Computed values

With PBEsol on r²SCAN geometries, we obtain for interstitially incorporated B in amorphous Ni60Nb40 (starting positions at the largest voids, after relaxation, mean over sites) (remark: not checked against measurements; a learned potential made the glass) a solution energy referenced to bulk B of -0.95 eV and an insertion energy at the transition state of the easiest hop, with respect to bulk B of 0.06 eV.

With DFT (r2SCAN), we obtain for a Bi_Mo center in Mo3Al (space group Pm-3n, cubic) (remark: not checked against measurements) a Bi impurity formation energy, referenced to bulk Bi and bulk Mo of 4.16 eV.

With optB86b-vdW on r²SCAN geometries, we obtain for interstitial Os in Ti2AlN (space group P63/mmc) (remark: not checked against measurements) a solution energy of Os relative to bulk Os of 1.93 eV.

With DFT (r2SCAN), we obtain for an extra Mo atom in amorphous MgAl2O4 (charge +4, Fermi level at mid-gap, mean over cells' lowest sites) (remark: not checked against measurements; a learned potential made the glass) a solution energy referenced to bulk Mo of 3.67 eV and a dissolution energy with respect to a free Mo atom of -1.95 eV.

With DD-PBE0 on r²SCAN geometries, we obtain for one excess Mn atom in methyl-terminated silicate glass (SiCOH) having 2 methyl groups per 3 Si atoms (q = +1, EF = Eg/2 above the VBM, average of the lowest-energy sites of all cells) (remark: not checked against measurements; the glass is a bond-switching model; this method may prefer other sites) a dissolution energy with respect to a free Mn atom of -0.94 eV.

Calculations on an Ir_Si center in TiSi (space group Pnma, orthorhombic) with RPBE on r²SCAN geometries (remark: not checked against measurements) yield an Ir impurity formation energy, referenced to bulk Ir and bulk Si of 0.66 eV.

With RPBE on rescaled r²SCAN geometries, we obtain for B at a vacancy trap on the W sublattice of WC (space group P-6m2, hexagonal) (2-fold C-coordinated B, relative to the defect-free host, chemical potentials of α-rhombohedral B and pure W) (remark: not checked against measurements) an energy of solution ΔE_sol (ZPE not included) of 5.14 eV.

Calculations on interstitially incorporated Nb in amorphous Hf41Si11N48 (starting positions at the largest voids, after relaxation, mean over sites) with DFT (r2SCAN) (remark: not checked against measurements; a learned potential made the glass) yield a solution energy referenced to bulk Nb of 0.84 eV.

With PBE0-D3(BJ) on r²SCAN+rVV10 geometries, we obtain for one He atom in amorphous SiOₓ with x = 1.5 (modelled as Si44O66) (at one cell's lowest site, centred 3.04 Å from the nearest atom of the undisturbed glass, closest contact He to O 3.04 Å) (remark: not checked against measurements; the glass is a bond-switching model) an incorporation energy relative to the isolated gas species (negative if bound) of -0.05 eV.

Calculations on an Y_Mo center in MoSi2 (space group I4/mmm, tetragonal) with DFT (r2SCAN) (remark: not checked against measurements; may not be converged with the cell's size) yield an Y impurity formation energy, referenced to bulk Y and bulk Mo of 3.89 eV.

Calculations on Cl at a vacancy trap on the Nb sublattice of NbB2 (space group P6/mmm, hexagonal) (Cl neighboring 10 B and 2 Nb, vacancy creation included, reference states: Cl2(g) for added Cl, elemental niobium for removed Nb) with DFT (r2SCAN) (remark: not checked against measurements; the real crystal is probably full of vacancies, unlike this ideal one) yield an energy of solution ΔE_sol (ZPE not included) of 7.58 eV and a zero-point-corrected energy of solution ΔE_sol of 7.61 eV.

Calculations on a Zr_Ti center in Ti2AlC (space group P6_3/mmc, hexagonal) with DFT (r2SCAN) (remark: not checked against measurements) yield a Zr impurity formation energy, referenced to bulk Zr and bulk Ti of 0.46 eV.

With DFT (r2SCAN), we obtain for Sb on Al's site in CuAl2 (space group I4/mcm) (remark: not checked against measurements) a Sb impurity formation energy, referenced to bulk Sb and bulk Al of 0.96 eV.

With PBEsol on rescaled r²SCAN geometries, we obtain for Br at a vacancy trap on the Si sublattice of VSi2 (space group P6_222, hexagonal) (Br neighboring 5 V and 9 Si, vacancy creation included, reference states: Br2(g) for added Br, elemental silicon for removed Si) (remark: not checked against measurements) an energy of solution ΔE_sol (ZPE not included) of 3.13 eV and a dissolution energy with r2SCAN zero-point correction of 3.15 eV.

Calculations on F at a vacancy trap site in Nb (space group Im-3m, cubic) (F coordinated by 5 Nb, vacancy formation energy included, F from HF releasing H2) with DFT (r2SCAN) (remark: not checked against measurements) yield an energy of solution ΔE_sol (ZPE not included) of 1.70 eV and a zero-point-corrected energy of solution ΔE_sol of 1.63 eV.

With r²SCAN+rVV10, we obtain for one N2 molecule in Nb2O5 with an amorphous structure (most stable location in one simulation box, center-to-nearest-atom distance in undisturbed glass: 1.13 Å, shortest contact: N···O 2.66 Å) (remark: not checked against measurements; a learned potential made the glass; bonds of the glass change; the energy may include a settling of the glass) an incorporation energy relative to the isolated gas species (negative if bound) of -0.60 eV and a ΔZPE of dissolution of 0.05 eV.

Calculations on a Be_C center in Ta2C (space group P-3m1, trigonal) with PBEsol on r²SCAN geometries (remark: not checked against measurements) yield a dissolution energy of Be with bulk Be and diamond as reference states of 3.54 eV.

Calculations on interstitially incorporated Si in amorphous Ti37Al27C36 (starting positions at the largest voids, after relaxation, mean over sites) with DFT (r2SCAN) (remark: not checked against measurements; a learned potential made the glass; an estimate, as the glass settled further at some sites) yield a solution energy referenced to bulk Si of 0.26 eV.

Calculations on a Bi_Au center in Au (space group Fm-3m, cubic) with optB86b-vdW on r²SCAN geometries (remark: not checked against measurements) yield a solution energy of Bi relative to bulk Bi of 0.45 eV.

With DFT (r2SCAN), we obtain for Mo on Si's site in ZrSi2 (space group Cmcm) (the lowest of the inequivalent sites, rich limits set by the pure elements or spontaneous vacancies, ignoring other compounds) (remark: not checked against measurements) a heat of solution of bulk molybdenum at the Zr-rich limit of 1.02 eV and a heat of solution of bulk molybdenum at the Si-rich limit of 1.81 eV.

With r²SCAN on r²SCAN+rVV10 geometries, we obtain for one NH3 molecule in GeO2 with an amorphous structure (most stable location in one simulation box, center-to-nearest-atom distance in undisturbed glass: 2.58 Å, shortest contact: N···Ge 2.02 Å) (remark: not checked against measurements; a learned potential made the glass) an incorporation energy relative to the isolated gas species (negative if bound) of -1.65 eV.

With DFT (r2SCAN), we obtain for interstitial Mg in TiTaN2 (space group I41/amd) (an ordered alloy) (remark: not checked against measurements; a lower, disordered structure isn't counted; it pushes an atom of Ti off its site) a solution energy of Mg relative to bulk Mg of 7.41 eV.

With DFT (r2SCAN), we obtain for a Be_Al center in Ni2Al3 (space group P-3m1, trigonal) (energetically preferred site among the inequivalent ones) (remark: not checked against measurements) a Be impurity formation energy, referenced to bulk Be and bulk Al of 0.99 eV.

With DFT (r2SCAN), we obtain for Co on Al's site in NbAl3 (space group I4/mmm) (the lowest of the inequivalent sites, rich limits set by the pure elements or spontaneous vacancies, ignoring other compounds) (remark: not checked against measurements) a heat of solution of bulk cobalt at the Nb-rich limit of 0.47 eV and a heat of solution of bulk cobalt at the Al-rich limit of 1.11 eV.